DFT results

AgBeAs (P63/mmc)
functional: BEEF-vdW
volume per atom: 17.4 A^3/atom